AuGaO2 (space group R-3m, no. 166) was studied in MACE-MPA-0 (machine-learned potential), where its bulk modulus equals 132 GPa.
infinite-layer SrCuO2 (space group P4/mmm) (+0.75% uniaxial strain along [100]) was studied in GGA-PBEsol, where its lowest optical phonon at the zone centre (negative if imaginary) equals 146.8 cm⁻¹.
Within r2SCAN+D3(BJ)-ATM, cubic aluminum monophosphide (+1.2% uniaxial strain along [111]) is found to have an energy relative to the unstrained cell of 1.480 meV/atom and a uniaxial stress, positive in tension of 1.941 GPa.
Mg4Zn2S4TeSe (space group Cm, no. 8) was studied in r²SCAN, where its static permittivity equals 7.5.
Within HSE12s, ScZnIn (space group F-43m, no. 216) is found to have an elastic constant C44 of 51.83 GPa, a Poisson's ratio (Hill average) of 0.226, a longitudinal speed of sound in a polycrystal of 4.782 km/s, a transverse speed of sound in a polycrystal of 2.845 km/s and an elastic Debye temperature of 336.0 K.
Within LAK, Fr2MnI4Cl2 (space group I4/mmm, no. 139) is found to have a largest spin moment on one atom of 3.597 μB.
K2BaCdBiSb (space group I2_12_12_1, no. 24) was studied in HSE, where its calculated band gap equals 0.62 eV.
MgIn3O (space group Pm-3m, no. 221) was studied in GGA-PBEsol, where its energy of formation equals -0.22 eV/atom.